With optB88-vdW//rev-vdW-DF2, we obtain for the elementary step cyclo[CH₂CH₂CH₂CH₂CH]* ⟶ cyclo[CH₂CH₂CH₂CHCH]* + H* on the Si-terminated (111) facet of TiSi₂ in the C54 structure (remark: the same calculation in rev-vdW-DF2 missed its lab check) an activation energy from the adsorbed reactant of 1.23 eV.

With HSE06 on r2SCAN geometries, we obtain for a Ga atom (neighbours O at 1.85, 1.91, 1.96 and 2.06 Å; H at 1.67 Å; nearest metal Zn at 3.05 Å; 1.67 Å from the defect) at interstitial H (charge -1; as H on metal; nearest metals Ga at 1.7 Å, In at 2.3 Å, Ga at 2.5 Å, Ga at 2.6 Å and Zn at 3.1 Å) in amorphous InGaZnO4 (cooled at 270 K/ps) (remark: such values missed their lab check; a learned potential made the glass; usually not the lowest form at this charge; the sign means little, as η is near 1) a ⁷¹Ga quadrupolar coupling constant C_Q of 11.6 MHz and an asymmetry parameter η of the electric field gradient tensor of 0.92.

Calculations on the reaction O-H* + WOCl4 → O-WOCl3* + HCl on amorphous Al₂O₃ with 7.2 OH/nm² (1.11 nm² cell) with r2SCAN+rVV10 (remark: one patch of a glass that a learned potential made; other bonds change too; the slab has a lower form) yield a length of the new W-O bond in the product of 1.78 Å.

Calculations on one Xe atom in Si₂₈B₆P₄O₇₅ model of BPSG with three B and two P for every 14 Si (at one cell's bottleneck, in a ring of 7 Si, 1 B and 8 O atoms, centred 1.62 Å from the nearest atom of the undisturbed glass, closest contact Xe to B 2.68 Å) with transition-state theory on r2SCAN+rVV10 (remark: not checked against measurements; the glass is a bond-switching model; uncertain by an order of magnitude or more; a real film may be far more permeable) yield a log10 permeability coefficient (mol m⁻¹ s⁻¹ Pa⁻¹) for that cell at 25 °C, dilute gas of -64.7, a log10 permeability coefficient (mol m⁻¹ s⁻¹ Pa⁻¹) for that cell at 200 °C, dilute gas of -46.2, a log10 permeability coefficient (mol m⁻¹ s⁻¹ Pa⁻¹) for that cell at 400 °C, dilute gas of -36.8 and a log10 permeability coefficient (mol m⁻¹ s⁻¹ Pa⁻¹) for that cell at 900 °C, dilute gas of -27.2.